r2SCAN+rVV10 run on niobium telluride Nb2Te9 [#2] finished: energy separation ΔE to the next valence band = 0.01 eV
r²SCAN run on Cr-Pd-Pt compound CrPd8Pt2 [#12] finished: Cr 3d electron count per atom (filled states) = 4.7, mean energy of the filled chromium 3d states measured from the Fermi level = -2.01 eV, Pd 4d electron count per atom (filled states) = 9.3, mean energy of the filled palladium 4d states measured from the Fermi level = -2.75 eV, Pt 5d electron count per atom (filled states) = 8.9, mean energy of the filled platinum 5d states measured from the Fermi level = -3.06 eV